With r²SCAN+rVV10, we obtain for the band of the umbrella of CH3 bonded to Si (the lower in wavenumber of 2 such; one mode per cell) at the reacting site after the step O-H* + HfCl4 → O-HfCl3* + HCl on (101) face of α-cristobalite SiO₂ bearing 2.4 –OSi(CH3)3 and 2.4 –OH groups per square nanometer (1.6 nm² cell) (remark: such values missed their lab check in r2SCAN+rVV10; one of several forms of this termination; the product may have lower forms) a vibrational frequency in the harmonic approximation of 1221 cm^-1 and an ω_harm (D in place of H) of 968 cm^-1.